Calculated properties

With ωB97M-V//ωB97X-D3(BJ), we obtain for the reactant complex for gas-phase oxidative addition of NH₃ to Ru(CO)₃ to give RuH(NH₂)(CO)₃ (singlet) (remark: not checked against measurements) an enthalpy at 298 K relative to the separated reactants of -140.7 kJ/mol.
Calculations on a ferroelectric o-phase (Pca21) ZrO₂ (001) layer between two grounded Ti (0001) contacts (8 cation planes thick, hcp Ti strained to fit the film, abrupt single-domain model, polarization counted from cubic fluorite) with LDA on r2SCAN+rVV10 geometries (remark: the same calculation in HSE06 missed its lab check; the film became distorted at an interface) yield an electron barrier (interface that the polarization points away from) of 0.54 eV, an electron barrier (interface that the polarization points toward) of 0.49 eV, a hole barrier (interface that the polarization points away from) of 3.25 eV and a hole barrier (interface that the polarization points toward) of 3.30 eV.
With HSE06 (relaxed in HSE06), we obtain for hydrogen interstitial (H_i) in amorphous In-Ga oxide with In:Ga = 2:1 (180-atom sample no. 2) (remark: a learned potential made the glass; not checked against measurements; the RPA puts such levels lower in energy) a transition level below conduction band (+1/-1, between each charge's most stable site, counting only the hydride at -1) of -1.07 eV and a transition level below conduction band (+1/-1, between each charge's most stable site) of -0.82 eV.
With PBE0-D3(BJ)//ωB97X-D3(BJ), we obtain for the gas-phase dissociation Ir(MeCp)(chd) → Ir(chd) + MeCp (chd: 1,3-cyclohexadiene) (remark: not checked against measurements) a bond dissociation energy at 0 K of 5.44 eV.
Calculations on the gas-phase dissociation BCl2(OtBu) → BCl2 + OtBu with r2SCAN-D4//ωB97X-D3(BJ) (remark: not checked against measurements) yield a bond dissociation energy at 0 K of 5.46 eV.
Calculations on the decomposition of adsorbed hexafluoroacetylacetonate to adsorbed CF₃C(O)CC(CF₃)O and adsorbed H on Ru(0001) (hfac: hexafluoroacetylacetonate) with harmonic transition-state theory on RPBE//rev-vdW-DF2 yield a log10 of the forward rate constant in s⁻¹ (200 °C) of 7.2, a log10 of the forward rate constant in s⁻¹ (300 °C) of 8.4, a log10 of the forward rate constant in s⁻¹ (400 °C) of 9.2 and a log10 of the backward rate constant in s⁻¹ (300 °C, per site at unit coverages) of 5.4.
Calculations on La₃TlC (space group Pm-3m, No. 221) (r2SCAN structure) with LAK yield a ballistic conductance per area (across the (001) plane) of 0.180 ×10¹⁵ S/m², a ballistic conductance per area (across the (110) plane) of 0.179 ×10¹⁵ S/m² and a ballistic conductance per area (across the (111) plane) of 0.181 ×10¹⁵ S/m².
Calculations on scission of surface-bound CNH₂ into surface-bound NH₂ and a carbon adatom on the Co/Si termination of CoSi(100) with rev-vdW-DF2 yield a C-N distance in the transition state (breaking bond) of 2.38 Å, a magnitude of the transition state's imaginary frequency (rigid slab) of 224 cm-1, a net Bader charge on the adsorbate in the transition state of -1.95 e and a zero-point correction to the forward barrier of -0.09 eV.
With harmonic transition-state theory on r2SCAN+rVV10//rev-vdW-DF2, we obtain for *CH₂CH₂I → *CH₂ICH + *H over Mo(110) (remark: the same calculation in rev-vdW-DF2 missed its lab check on barriers; a reactant or product has no intact minimum) a log10 of the forward rate constant in s⁻¹ (200 °C) of 9.0, a log10 of the forward rate constant in s⁻¹ (300 °C) of 9.8 and a log10 of the forward rate constant in s⁻¹ (400 °C) of 10.3.
With r2SCAN+rVV10, we obtain for a single Mo adatom on Cu(111) with 0.25 ML Bi substituted into the top layer (remark: the adatom is metastable, as it's lower once it enters or rearranges the surface; functionals disagree on its spin; the added element's arrangement is assumed) a distance to the nearest Cu atom (at its lowest site) of 2.61 Å, a height above the clean surface's outermost atom (at its lowest site) of 1.09 Å, a Bader charge (at its lowest site) of 0.42 e and a magnitude of its Hirshfeld spin moment (at its lowest site) of 3.33 μB.
With r2SCAN ΔSCF on r2SCAN+rVV10 geometries, we obtain for an N atom (in C10H28N5Ta; bonded to 2 C and Ta; N-C 1.32 to 1.47 Å, N-Ta 2.23 Å) of reacted Ta(NMe2)5 (split into C10H28N5Ta (on Ir and O) and 2 × H (on Ir)) on Ir(111)-(2×2) with 0.25 ML of O in fcc sites (coverage 0.98 per nm²) (remark: not checked against measurements; other products may be lower) a core-level N 1s binding-energy shift (relative to N bonded to 2 C and Ta in gaseous Ta(NMe2)5, the mean over its unlike such atoms, after adding the adsorbate-free surface's work function) of 0.35 eV, an initial-state part of the N 1s shift (relative to N bonded to 2 C and Ta in gaseous Ta(NMe2)5, the mean over its unlike such atoms, after adding the adsorbate-free surface's work function) of 2.58 eV and a final-state (screening) part of the N 1s shift (relative to N bonded to 2 C and Ta in gaseous Ta(NMe2)5, the mean over its unlike such atoms, after adding the adsorbate-free surface's work function) of -2.23 eV.
Calculations on the Be_Si defect in low quartz (SiO₂) (net spin 1 μB at charge -1 and 0 μB at charge -2) with HSE06 yield a mass-weighted displacement ΔQ between the charge states (-1/-2) of 3.32 amu^½ Å and a largest displacement of an atom between the charge states (-1/-2) of 0.37 Å.
Calculations on Ti on Al's site in wurtzite AlN (space group P63mc) (neutral, 1 unpaired electron, 1e20 defects/cm³, averaged over directions) with PBEsol (partly with r2SCAN force constants) + T-matrix and Boltzmann transport (remark: the same calculation in r2SCAN missed its lab check; leaves out scattering by the defect's spin or reorientation; the force constants are rough; sensitive to a small gap between the defect's levels) yield a reduction of the lattice thermal conductivity at 300 K of 54 % and an added thermal resistivity at 300 K of 3.8 m K/kW.
With r2SCAN, we obtain for an O vacancy (charge +1; the missing O was bonded to 2 In and 2 Zn; nearest metals In at 2.0 Å, Zn at 2.1 Å, In at 2.2 Å, Zn at 2.9 Å and Zn at 3.5 Å) in amorphous indium-zinc oxide (1:2 In:Zn) (remark: not checked against measurements; a learned potential made the glass; it may ionize in a larger cell; this form is never the stable one in HSE06) a standard deviation of the whole ESR pattern from In, Ga and H hyperfine splittings of 153.4 mT, a standard deviation of the whole ESR pattern from In, Ga and H hyperfine splittings (without the nucleus that adds most) of 96.6 mT and a participation ratio of the spin (as a share of a cell of about 160 atoms) of 0.142.
Calculations on the Cl⁻ + Al(NiPr₂)⁺ ion-pair channel of gas-phase AlCl(NiPr₂) under electron impact with ωB97M-V//ωB97X-D3(BJ) (remark: not checked against measurements) yield a thermochemical threshold energy at 0 K of 7.07 eV.
Calculations on tricarbonyl(1,3-cyclohexadiene)ruthenium adsorbed on a full inhibitor layer of butylphosphonic acid (bound by BuPO3H2 → PC4H10O3* + ½ H2; 5.6 per nm²) on clean TiN(100) (1.78 nm² cell, gas at 10 Pa) with transition-state theory on r2SCAN+rVV10 (remark: not checked against measurements; its electronic state is in doubt; with estimated vibrations) yield a log10 of the equilibrium fractional coverage by the intact molecule, ignoring reactions (250 °C) of -11.4.